## La4InTe3 (100) surface (space group I4/mmm), 6.4 Å film
DFT (PBEsol) results
surface energy γ: 0.56 J/m²

## InGa2Al2Sb5 (space group Cm)
DFT (PBEsol) results
calculated direct band gap: 0.433 eV

## Hg2Zn2SeTe3 (11-20) surface (space group P3m1), 10.9 Å film
r2SCAN meta-GGA results
calculated direct band gap: 1.124 eV

## Mg2CdZn2Te5 (space group I-4m2), substitutional Sb impurity at the Mg site, 1 in 6
PBEsol+D3 results
net spin magnetic moment per cell: 1 μ_B
largest on-site spin moment: 0.512 μ_B

## NiAgCu6 (space group Pm), neutral B interstitial defect, 32-atom cell, from the pure elements
MS0 results
remark: doubtful: it includes the strain energy of another functional's geometry
formation enthalpy: 0.94 eV

## CaLaAsSe (space group R3m)
DFT (PBEsol) results
remark: without LO-TO splitting
highest optical phonon frequency at Γ: 212 cm-1

## W4ReS9Te (space group Cm)
DFT-LDA results
density of states within about 0.4 eV of the Fermi energy: 0.343 states/eV per atom
largest on-site spin moment: 0.006 μ_B

## Al3PAs2 (space group P63mc), (10-10) surface, 3.4 Å film
r2SCAN meta-GGA results
electron affinity: 2.96 eV

## Rh2Ge, (100) film, about 11 Å thick, with Co for the outermost Rh
HSEsol results
remark: doubtful
work function Φ: 4.40 eV

## Mg4RhNi (space group I422), neutral Mg-site vacancy, 24-atom cell, from the pure elements
HSE06 hybrid DFT results
remark: doubtful: it includes the strain energy of another functional's geometry
formation enthalpy: 2.09 eV

## AuCu2Zn (100) surface (space group I4/mmm), 3.8 Å film
rMS-RPBEl results
calculated bandgap energy: 0.00 eV

## GeSiS3 (space group P21/c), two-dimensional crystal, 1 layer
DFT-LDA results
electron affinity: 3.69 eV